{"compound": "CaIn2Al2", "space_group": "Imm2", "method": "SevenNet-l3i5 (machine-learned potential)", "formation energy [eV/atom]": -0.19}
{"compound": "rhombohedral NaNbO3", "space_group": "R3c", "measured": "NaNbO3 (Pbcm): formation enthalpy -1315.9 kJ/mol (298 K)", "method": "PBE", "formation energy [eV/atom]": -2.52}
{"compound": "CsCl-type LiAu", "method": "SCAN", "remark": "doubtful: it includes the strain energy of another functional's geometry", "formation energy [eV/atom]": -0.64}
{"compound": "CoZn2O3", "space_group": "Cmc21", "system": "moments aligned ferromagnetically", "method": "PBEsol", "remark": "doubtful: it includes the strain energy of another functional's geometry", "formation energy [eV/atom]": -1.15}
{"compound": "cubic Laves phase LuAl2", "space_group": "Fd-3m", "method": "LDA", "remark": "doubtful: it includes the strain energy of another functional's geometry", "formation energy [eV/atom]": -0.48}
{"compound": "Ta3CN2", "space_group": "Imm2", "system": "ordered, space group Imm2, 50% unlike pairs", "method": "revTPSS", "remark": "doubtful: it includes the strain energy of another functional's geometry", "formation energy [eV/atom]": -0.94}
{"compound": "PtAu", "space_group": "Pm-3m", "method": "PBEsol", "formation energy [eV/atom]": 0.13}
{"compound": "AgCu2Al", "space_group": "R-3m", "method": "optB88-vdW", "formation energy [eV/atom]": -0.08}
{"compound": "WReSe2Te2", "space_group": "P3m1", "method": "rev-vdW-DF2", "formation energy [eV/atom]": -0.09}
{"compound": "chalcopyrite CuInSe2", "measured": "formation enthalpy -200 kJ/mol", "method": "PBEsol", "formation energy [eV/atom]": -0.41}
{"compound": "Ti3MoSi3Ge", "space_group": "Pmm2", "method": "PET-MAD-S 1.6 (machine-learned potential)", "formation energy [eV/atom]": -0.39}
{"compound": "NaAgClBr", "space_group": "R3m", "method": "WC", "formation energy [eV/atom]": -1.06}
{"compound": "VSeTe", "space_group": "R3m", "method": "r²SCAN", "remark": "doubtful: it includes the strain energy of another functional's geometry", "formation energy [eV/atom]": -0.58}
{"compound": "LaLuAl2O6", "space_group": "R32", "method": "PBE", "formation energy [eV/atom]": -3.21}
{"compound": "YPd2Si2", "space_group": "I4/mmm", "method": "PET-OMat-S (machine-learned potential)", "formation energy [eV/atom]": -0.95}
{"compound": "LaYH6O6", "space_group": "P-6", "method": "PBEsol", "formation energy [eV/atom]": -2.03}
{"compound": "LaV4Al8", "space_group": "I4/mmm", "method": "PBE", "formation energy [eV/atom]": -0.24}
{"compound": "CoCu2Ni", "space_group": "P3m1", "method": "r²SCAN", "remark": "doubtful: it includes the strain energy of another functional's geometry", "formation energy [eV/atom]": 0.05}
{"compound": "CuGaAsCl", "space_group": "I212121", "method": "MS2", "remark": "doubtful: it includes the strain energy of another functional's geometry", "formation energy [eV/atom]": -0.20}
{"compound": "Ba3SeTe2", "space_group": "P3m1", "system": "P3m1 order with 12% unlike pairs", "method": "PBEsol", "formation energy [eV/atom]": -1.81}
{"compound": "WSe2", "space_group": "P42/mnm", "measured": "WSe2 (P63/mmc): formation enthalpy -190.2 kJ/mol (298.15 K, third-law evaluation of vapour pressures at 1173-1423 K, uncertainty 10 kJ/mol, Knudsen effusion)", "method": "WC", "formation energy [eV/atom]": -0.11}
{"compound": "Ca2ZnO3", "space_group": "P-6m2", "method": "optB86b-vdW", "formation energy [eV/atom]": -2.51}
{"compound": "InNbO4", "space_group": "Cmc21", "method": "PBE", "formation energy [eV/atom]": -2.17}
{"compound": "YGa2AlN4", "space_group": "Pm", "method": "PET-OMAD-S+D3(BJ) (machine-learned potential)", "formation energy [eV/atom]": -1.05}
{"compound": "NaBiO2", "space_group": "P63/mmc", "method": "LDA", "formation energy [eV/atom]": -1.15}
{"compound": "HfSiC2", "space_group": "R3m", "method": "PBEsol", "formation energy [eV/atom]": -0.01}
{"compound": "GeF2", "space_group": "P42/mnm", "measured": "GeF2 (P212121): formation enthalpy -157.35 kcal/mol, or -2.2745 eV/atom (298 K)", "method": "LDA", "remark": "doubtful: it includes the strain energy of another functional's geometry", "formation energy [eV/atom]": -2.08}
{"compound": "PdO2", "space_group": "I41/amd", "method": "SevenNet-l3i5 (machine-learned potential)", "formation energy [eV/atom]": -0.11}
{"compound": "Pb4SnS3Se2", "space_group": "I4mm", "method": "r²SCAN", "formation energy [eV/atom]": -0.62}
{"compound": "Mg5HgS6", "space_group": "P3m1", "method": "WC", "remark": "doubtful: it includes the strain energy of another functional's geometry", "formation energy [eV/atom]": -1.22}
{"compound": "WRuN2", "space_group": "P3m1", "method": "SCAN", "remark": "doubtful: it includes the strain energy of another functional's geometry", "formation energy [eV/atom]": 0.16}
{"compound": "In2GaAlO6", "space_group": "R3", "method": "PBE", "remark": "doubtful: it includes the strain energy of another functional's geometry", "formation energy [eV/atom]": -1.87}